First-principles data

Within r2SCAN meta-GGA, Sc on Zr's site next to Ta on Zr's site in monoclinic ZrO2 (space group P21/c) (charge 0) (remark: such values missed their lab check, which had only other elements) is found to have a Zr 3d initial-state CLS (binding-energy scale, perfect-crystal reference) of one atom at a distance of 3.2 Å from the defect centre of 0.06 eV and a Zr 3d initial-state CLS (binding-energy scale, perfect-crystal reference) of one atom at a distance of 4.4 Å from the defect centre of -0.10 eV.

Within r2SCAN meta-GGA, the C-Ga pair (C_O–Ga_Hf) in ordered Hf0.5Zr0.5O2 (space group Pc) (polar orthorhombic polymorph, (001) planes occupied alternately by hafnium and zirconium, defect of net charge +1 at the oxygen position 2.12 to 2.24 Å from 2 Hf and 2.15 to 2.26 Å from 2 Zr) (remark: such values missed their lab check, which had only other elements) is found to have a Zr 3d initial-state CLS (binding-energy scale, perfect-crystal reference) of one atom at a distance of 2.8 Å from the defect centre of -0.34 eV, a Hf 4f initial-state CLS (binding-energy scale, perfect-crystal reference) of one atom at a distance of 3.1 Å from the defect centre of 0.07 eV, a Zr 3d initial-state CLS (binding-energy scale, perfect-crystal reference) of one atom at a distance of 3.2 Å from the defect centre of 0.04 eV, a Zr 3d initial-state CLS (binding-energy scale, perfect-crystal reference) of one atom at a distance of 3.5 Å from the defect centre of 0.13 eV, a Zr 3d initial-state CLS (binding-energy scale, perfect-crystal reference) of one atom at a distance of 3.6 Å from the defect centre of 0.49 eV and a Zr 3d initial-state CLS (binding-energy scale, perfect-crystal reference) of one atom at a distance of 5.5 Å from the defect centre of 0.37 eV.